Cu2S [P43212], temperature: 600, bands: hse06, carriers: electrons, doping: 19 by AMSET without the carriers' screening of phonons (r2SCAN's bands fitted to HSE06's, with spin-orbit coupling) => intrinsic electron–polar-phonon scattering rate at 600 K 35.2 per ps, n-type Seebeck coefficient S (10¹⁹ cm⁻³, 600 K, AMSET) -261 μV/K
Bi2TeS2 [R-3m, no. 166], temperature: 600, bands: hse06, carriers: electrons, doping: 19 by AMSET without the carriers' screening of phonons (r2SCAN's bands fitted to HSE06's, without spin-orbit coupling) => intrinsic electron–polar-phonon scattering rate at 600 K 121.0 per ps, n-type Seebeck coefficient S (10¹⁹ cm⁻³, 600 K, AMSET) -379 μV/K
copper magnesium tin telluride Cu2MgSnTe4 [I-42m, no. 121], temperature: 600, carriers: electrons, doping: 19 by r2SCAN => intrinsic electron–polar-phonon scattering rate at 600 K 27.3 per ps, deformation potential constant E1 for electrons 3.4 eV, ion-clamped dielectric constant passed to AMSET 11.9
CuGePS [Pca21, no. 29], temperature: 600, bands: hse06, carriers: electrons, doping: 19 by AMSET without the carriers' screening of phonons (r2SCAN's bands fitted to HSE06's, with spin-orbit coupling) => intrinsic electron–polar-phonon scattering rate at 600 K 29.8 per ps, n-type Seebeck coefficient S (10¹⁹ cm⁻³, 600 K, AMSET) -436 μV/K